* InGaZnO4 (R3m) with Ce on 11.1% of the Zn sites (1.4×10²¹ cm⁻³), crystal with Ga and Zn in separate layers, periodic array of neutral dopants, at the undoped r2SCAN lattice, no spin-orbit coupling: HSE06 on r2SCAN geometries (remark: not checked against measurements; unreliable, as the coarse k-mesh may polarize the carriers falsely) difference in valence band edge energy between spin channels (minority minus majority) 0.001 eV, CBM exchange splitting ΔE_ex (minority − majority) -0.001 eV